A Cd-for-Li substitution (Cd_Li) in rhombohedral LiNaNbO6Ta in R3 (1/4 substitution) was studied in PBEsol, where its total magnetization of the cell equals 0.972 μB and its largest atomic spin magnetic moment equals 0.149 μB.

A P-for-O substitution (P_O) (next to 2 Ti) in orthorhombic Ba3O9Ti2Zr in Amm2 (x_P = 11.1%) was studied in r²SCAN+rVV10 (remark: doubtful: the moment doesn't fit the electron count, so bands are partly filled on this k-mesh), where its total magnetization of the cell equals 0.714 μB and its largest atomic spin magnetic moment equals 0.286 μB.

Within PBEsol, Cd substituting for Sc (site 1 of 2) in Sc2InAlN4 in I-4m2 (1 in 8) (remark: doubtful) is found to have a total magnetization of the cell of 0.443 μB and a largest atomic spin magnetic moment of 0.061 μB.

A Bi-for-S substitution (Bi_S) in orthorhombic AuKS in Cmcm (1/8 substitution) was studied in PBE, where its total magnetization of the cell equals 1 μB and its largest atomic spin magnetic moment equals 0.895 μB.

Within rev-vdW-DF2, Fe substituting for Si in CrSiTe3 in R-3 (1 in 6) (remark: doubtful: the moment doesn't fit the electron count, so bands are partly filled on this k-mesh) is found to have a total magnetization of the cell of 20.87 μB and a largest atomic spin magnetic moment of 3.145 μB.

Within LDA, an I-for-Se substitution (I_Se) (site 1 of 3) in a sheet of antimony selenide (x_I = 5.56%) is found to have a total magnetization of the cell of 0.997 μB and a largest atomic spin magnetic moment of 0.238 μB.

A C-for-N substitution (C_N) (next to 2 B) in orthorhombic AlB2Ga2N5 in Imm2 (1/25 substitution) was studied in r2SCAN, where its total magnetization of the cell equals 1 μB and its largest atomic spin magnetic moment equals 0.299 μB.

Neutral antisite Y on the Tb sublattice (Y_Tb) in hexagonal Ga4TbY in P6/mmm (simulation box of 24 atoms) was studied in PBEsol, where its total magnetization of the cell equals 17.69 μB and its largest atomic spin magnetic moment equals 5.899 μB.

Within optB86b-vdW, a P-for-O substitution (P_O) (3-fold site) in monoclinic hafnium oxide in P2_1/c (1/16 substitution) is found to have a total magnetization of the cell of 1 μB and a largest atomic spin magnetic moment of 0.308 μB.

Within SCAN, a Li-for-Mg substitution (Li_Mg) in chalcopyrite magnesium germanium phosphide (1/8 substitution) is found to have a total magnetization of the cell of 0.904 μB and a largest atomic spin magnetic moment of 0.071 μB.

A Bi-for-Te substitution (Bi_Te) in tetragonal ordered Hg0.5Zn0.5Te in P-4m2 (x_Bi = 5%) was studied in HSE06 (remark: doubtful), where its total magnetization of the cell equals 1 μB.

Within LDA, P on a lattice site (P_C) in orthorhombic carbon in Fmmm (1/48 substitution) (remark: doubtful: the moment doesn't fit the electron count, so bands are partly filled on this k-mesh) is found to have a total magnetization of the cell of 0.505 μB and a largest atomic spin magnetic moment of 0.039 μB.

Within optB88-vdW, a neutral W-site vacancy (V_W) (next to 6 Se) in trigonal MoSe4Te4W3 in P3m1 (simulation box of 36 atoms) (remark: doubtful: the moment doesn't fit the electron count, so bands are partly filled on this k-mesh) is found to have a total magnetization of the cell of 0.952 μB and a largest atomic spin magnetic moment of 0.136 μB.

A Bi-for-Te substitution (Bi_Te) in tetragonal ordered HgS0.8Te0.2 in I-4m2 (1/5 substitution) was studied in LAK (remark: doubtful: the moment doesn't fit the electron count, so bands are partly filled on this k-mesh), where its total magnetization of the cell equals 1.25 μB and its largest atomic spin magnetic moment equals 0.427 μB.

A S-for-Cl substitution (S_Cl) in cubic potassium hexachloropalladate(IV) in Fm-3m (x_S = 16.7%) was studied in revPBE, where its total magnetization of the cell equals 1 μB and its largest atomic spin magnetic moment equals 0.519 μB.

Te substituting for Cl (9-fold site) in BaSrF2ClI in Pm (25% Te) was studied in r²SCAN+rVV10, where its total magnetization of the cell equals 1 μB and its largest atomic spin magnetic moment equals 0.558 μB.